Ca3Pd2P3 (Cmcm, #63) | r2SCAN meta-GGA | E_form -1.15 eV atom⁻¹